First-principles data

RPBE on r2SCAN geometries gives vacancy-mediated migration of Mn in NbC [Fm3̄m] (substituting for Nb, as a complex with a vacant Nb site) (remark: the same calculation in r2SCAN missed its lab check; the ideal crystal is unstable in this method) an activation energy of diffusion at a fixed vacancy concentration of 4.04 eV.

PBEsol on r2SCAN geometries predicts that vacancy-mediated migration of In in RuAl [Pm3̄m] (substituting for Ru, as a complex with a vacant Ru site) (remark: the same calculation in r2SCAN missed its lab check; an upper bound) has an activation energy of diffusion at a fixed vacancy concentration of 2.30 eV.

DFT-r2SCAN predicts that vacancy-mediated migration of Be in IrSi [Pnma] (at a Si lattice site with a paired Si vacancy, cell axes ordered b < a < c) (remark: this method missed its lab check) has an activation energy of diffusion at a fixed vacancy concentration of 0.72 eV.

optB86b-vdW on r2SCAN geometries gives vacancy-mediated migration of Hf in Ru₂Al₃ [I4/mmm] (substituting for Al, as a complex with a vacant Al site) (remark: the same calculation in r2SCAN missed its lab check; a lower, disordered structure isn't counted; an upper bound) an activation energy of diffusion at a fixed vacancy concentration of 1.33 eV.

DFT-r2SCAN predicts that vacancy-mediated migration of Fe in Ni₂Al₃ [P3̄m1] (substituting for Ni, as a complex with a vacant Ni site) (remark: this method missed its lab check; the whole cell distorts, so it may depend on the cell's size) has an activation energy of diffusion at a fixed vacancy concentration of 2.36 eV.

optB86b-vdW on r2SCAN geometries gives vacancy-mediated migration of In in OsAl [Pm3̄m] (substituting for Al, as a complex with a vacant Al site) (remark: the same calculation in r2SCAN missed its lab check; an upper bound) an activation energy of diffusion at a fixed vacancy concentration of 3.33 eV.

optB86b-vdW on r2SCAN geometries predicts that Zr migration by the vacancy mechanism in Ti2AlC [P63/mmc] (on Al's site, paired with a vacancy of Al) (remark: the same calculation in r2SCAN missed its lab check; an upper bound) has an activation energy of diffusion at a fixed vacancy concentration of 0.83 eV.

optB86b-vdW on r2SCAN geometries predicts that vacancy-mediated migration of Sc in RhAl [Pm3̄m] (substituting for Rh, as a complex with a vacant Rh site) (remark: the same calculation in r2SCAN missed its lab check; may not be converged with the cell's size; an upper bound) has an activation energy of diffusion at a fixed vacancy concentration of 3.30 eV.

RPBE on r2SCAN geometries gives vacancy-mediated migration of Ge in Ti₂AlN [P6₃/mmc] (substituting for Al, as a complex with a vacant Al site) (remark: the same calculation in r2SCAN missed its lab check) an activation energy of diffusion at a fixed vacancy concentration of 0.55 eV.

PBEsol on r2SCAN geometries predicts that vacancy-mediated migration of Sn in MoC [P6̄m2] (substituting for C, as a complex with a vacant C site) (remark: the same calculation in r2SCAN missed its lab check; an upper bound) has an activation energy of diffusion at a fixed vacancy concentration of 2.43 eV.

optB86b-vdW on r2SCAN geometries gives vacancy-mediated migration of Ge in NbAl₃ [I4/mmm] (substituting for Al, as a complex with a vacant Al site) (remark: the same calculation in r2SCAN missed its lab check) an activation energy of diffusion at a fixed vacancy concentration of 0.65 eV.

optB86b-vdW on r2SCAN geometries gives vacancy-mediated migration of Ir in MoP [P6̄m2] (substituting for Mo, as a complex with a vacant Mo site) (remark: the same calculation in r2SCAN missed its lab check; a structure wasn't relaxed in its final electronic state; a saddle isn't fully relaxed; an upper bound) an activation energy of diffusion at a fixed vacancy concentration of 3.60 eV.

DFT-r2SCAN gives vacancy-mediated migration of Zn in Ni₂Si [Pnma] (at a Ni lattice site with a paired Ni vacancy, cell axes ordered b < a < c) (remark: this method missed its lab check) an activation energy of diffusion at a fixed vacancy concentration of 1.06 eV.

DFT-r2SCAN gives Fe migration by the vacancy mechanism in TiSi [Pnma] (on Ti's site, paired with a vacancy of Ti, axes b < c < a) (remark: this method missed its lab check) an activation energy of diffusion at a fixed vacancy concentration of 2.88 eV.

optB86b-vdW on r2SCAN geometries gives vacancy-mediated migration of Rh in Ti₅Si₃ [P6₃/mcm] (substituting for Ti, as a complex with a vacant Ti site) (remark: the same calculation in r2SCAN missed its lab check) an activation energy of diffusion at a fixed vacancy concentration of 2.44 eV.

DFT-r2SCAN gives vacancy-mediated migration of La in NbSi₂ [P6₂22] (substituting for Si, as a complex with a vacant Si site) (remark: this method missed its lab check) an activation energy of diffusion at a fixed vacancy concentration of -0.28 eV.

optB86b-vdW on r2SCAN geometries predicts that vacancy-mediated migration of In in TiB₂ [P6/mmm] (substituting for Ti, as a complex with a vacant Ti site) (remark: the same calculation in r2SCAN missed its lab check; may not be converged with the cell's size) has an activation energy of diffusion at a fixed vacancy concentration of 5.35 eV.

PBEsol on r2SCAN geometries predicts that vacancy-mediated migration of Sc in ZrSi₂ [Cmcm] (substitutional on the Zr site, bound to V_Zr, lattice parameters c < a < b) (remark: the same calculation in r2SCAN missed its lab check) has an activation energy of diffusion at a fixed vacancy concentration of 5.26 eV.

PBEsol on r2SCAN geometries predicts that vacancy-mediated migration of Sn in TiTaN₂ [I4₁/amd] (ordered alloy, substitutional on the N site, paired with a N vacancy) (remark: the same calculation in r2SCAN missed its lab check) has an activation energy of diffusion at a fixed vacancy concentration of 1.33 eV.

RPBE on r2SCAN geometries predicts that vacancy-mediated migration of Ge in ZrC [Fm3̄m] (substituting for Zr, as a complex with a vacant Zr site) (remark: the same calculation in r2SCAN missed its lab check; a lower path may be missing) has an activation energy of diffusion at a fixed vacancy concentration of 1.79 eV.

PBEsol on r2SCAN geometries gives vacancy-mediated migration of Cd in TaSi₂ [P6₂22] (substituting for Si, as a complex with a vacant Si site) (remark: the same calculation in r2SCAN missed its lab check) an activation energy of diffusion at a fixed vacancy concentration of 0.82 eV.

RPBE on r2SCAN geometries predicts that vacancy-mediated migration of Zr in TaN [P6̄2m] (substituting for Ta, as a complex with a vacant Ta site) (remark: the same calculation in r2SCAN missed its lab check; may not be converged with the cell's size) has an activation energy of diffusion at a fixed vacancy concentration of 3.59 eV.

DFT-r2SCAN predicts that vacancy-mediated migration of Ag in Ta₂AlC [P6₃/mmc] (substituting for Al, as a complex with a vacant Al site) (remark: this method missed its lab check) has an activation energy of diffusion at a fixed vacancy concentration of 0.80 eV.

PBEsol on r2SCAN geometries gives vacancy-mediated migration of Fe in RuSi [Pm3̄m] (substituting for Ru, as a complex with a vacant Ru site) (remark: the same calculation in r2SCAN missed its lab check; an upper bound) an activation energy of diffusion at a fixed vacancy concentration of 3.79 eV.

PBEsol on r2SCAN geometries predicts that vacancy-mediated migration of Y in Mo₃Al [Pm3̄n] (substituting for Mo, as a complex with a vacant Mo site) (remark: the same calculation in r2SCAN missed its lab check) has an activation energy of diffusion at a fixed vacancy concentration of 2.95 eV.

RPBE on r2SCAN geometries gives vacancy-mediated migration of Sb in IrAl [Pm3̄m] (substituting for Al, as a complex with a vacant Al site) (remark: the same calculation in r2SCAN missed its lab check; may not be converged with the cell's size; an upper bound) an activation energy of diffusion at a fixed vacancy concentration of 1.26 eV.

RPBE on r2SCAN geometries predicts that vacancy-mediated migration of Sc in Mo₂C [Pbcn] (substituting for Mo, with an Mo vacancy partner, cell setting a < c < b) (remark: the same calculation in r2SCAN missed its lab check) has an activation energy of diffusion at a fixed vacancy concentration of 2.55 eV.

PBEsol on r2SCAN geometries predicts that Ni migration by the vacancy mechanism in Pd2Si [P-62m] (on Pd's site, paired with a vacancy of Pd) (remark: the same calculation in r2SCAN missed its lab check) has an activation energy of diffusion at a fixed vacancy concentration of 1.32 eV.

PBEsol on r2SCAN geometries predicts that Co migration by the vacancy mechanism in RhSi [Pnma] (on Si's site, paired with a vacancy of Si, axes b < a < c) (remark: the same calculation in r2SCAN missed its lab check) has an activation energy of diffusion at a fixed vacancy concentration of 0.39 eV.

optB86b-vdW on r2SCAN geometries predicts that Hf migration by the vacancy mechanism in TiN [Fm-3m] (on Ti's site, paired with a vacancy of Ti) (remark: the same calculation in r2SCAN missed its lab check) has an activation energy of diffusion at a fixed vacancy concentration of 4.50 eV.

DFT-r2SCAN gives Na migration by the vacancy mechanism in Ta2C [P-3m1] (on Ta's site, paired with a vacancy of Ta) (remark: this method missed its lab check) an activation energy of diffusion at a fixed vacancy concentration of 2.78 eV.

optB86b-vdW on r2SCAN geometries gives vacancy-mediated migration of Os in Nb₂N [P3̄1m] (substituting for Nb, as a complex with a vacant Nb site) (remark: the same calculation in r2SCAN missed its lab check) an activation energy of diffusion at a fixed vacancy concentration of 2.59 eV.